* InGaS2 (space group I4/mcm): r2SCAN with spin–orbit coupling (remark: The undoped crystal's own electrons and holes change the coefficient by 10 μV/K or more up to 10²⁰ per cm³ at 300 K, up to 10²⁰ at 600 K and up to 10²⁰ at 900 K, and the second set's often at heavier doping and lower temperature too. Those values, of which some even have their sign reversed, hang on the overlap, and on giving electrons and holes the same relaxation time. r2SCAN can close a real gap. HSE06 gives these bands no gap) intrinsic Seebeck coefficient at room temperature -1 μV/K, intrinsic Seebeck coefficient at 600 K 0 μV/K, intrinsic Seebeck coefficient at 900 K -2 μV/K
* RhF3 (space group R-3c): r2SCAN with spin–orbit coupling (remark: The undoped crystal's own electrons and holes change the coefficient by 10 μV/K or more up to 10¹⁸ per cm³ at 900 K, and the second set's often at heavier doping and lower temperature too. Those values hang on the gap, and on giving electrons and holes the same relaxation time. r2SCAN usually makes a gap too narrow. HSE06 gives these bands a gap of 3.12 eV) Sa (undoped, 900 K) -456 μV/K, thermoelectric power of the undoped crystal parallel to the c axis at 900 K -399 μV/K